formula & symmetry & method & remark & heat of formation [eV per atom] \\
\hline
SFMO & P4/mmm & rev-vdW-DF2 & doubtful: it includes the strain energy of another functional's geometry & -2.50 \\
cubic MoMgF$_6$ & Fm$\bar{3}$m, no. 225 & SCAN & doubtful: it includes the strain energy of another functional's geometry & -3.09 \\
TiNb2Ga3 & Cmmm & DFT (r2SCAN) & - & -0.40 \\
trigonal Ga$_4$NP$_2$Sb & P3m1, no. 156 & DFT (r2SCAN) & - & -0.18 \\
orthorhombic Al$_6$Pt$_5$ & Immm, no. 71 & SCAN & doubtful: it includes the strain energy of another functional's geometry & -1.19 \\
Cs4Au2AsP & Amm2 & TM & - & -0.46 \\
cubic AlCu$_2$Au & F$\bar{4}$3m, no. 216 & hybrid DFT (HSE06) & doubtful: it includes the strain energy of another functional's geometry & -0.25 \\
Cu6Ge & R-3m & SCAN & doubtful: it includes the strain energy of another functional's geometry & 0.00 \\
rhombohedral CH$_6$F$_6$N$_3$P & R$\bar{3}$m, no. 166 & rVV10 & - & -1.36 \\
tetragonal RhIrFe$_4$Si$_2$ & P$\bar{4}$m2, no. 115 & DFT (r2SCAN) & - & -0.39 \\
orthorhombic Sc$_6$Y$_2$SbAs$_7$ & Imm2, no. 44 & DFT (PBEsol) & - & -1.36 \\
monoclinic BiMgF$_6$ & C2/m, no. 12 & RPA@r2SCAN & - & -2.54 \\
Cu3CdO4 & R-3m & SevenNet-0 (machine-learned potential) & - & -0.54 \\
trigonal IrLi$_2$CuH$_6$ & P$\bar{3}$m1, no. 164 & RPA@r2SCAN & - & -0.24 \\
NaBSe2 & I-42d & hybrid DFT (HSE06) & - & -0.58 \\
InMnRh2 & P4/mmm & DFT (PBEsol) & - & -0.26 \\